At the r²SCAN on HSE06 geometries level, the complex formed by Mn substituting for Ga and Si substituting for Ga (MnGa–SiGa) in α-gallium nitride (charge 0, spin 5/2, about Cs symmetry, nucleus: Ga with 4 N at 1.91 to 1.96 Å, 3.18 Å from the atom with the most spin) shows a quadrupole coupling eQVzz/h of ⁶⁹Ga of -10.5 MHz and a net spin on the atom (in its Voronoi cell) of 0.010 electrons.
According to r²SCAN on HSE06 geometries, N on O's site next to interstitial Ga in beta-Ga2O3 in C2/m (charge +1, spin 1/2, on the O site with 3 Ga at a mean 1.87 Å, about Cs symmetry, nucleus: Ga with 4 O at 1.85 to 2.14 Å and 1 Ga at 2.52 Å, part of the defect, 2.52 Å from the atom with the most spin) (remark: this charge is never the stable one) has a quadrupole coupling eQVzz/h of ⁶⁹Ga of -28.3 MHz and a net spin on the atom (in its Voronoi cell) of 0.195 electrons.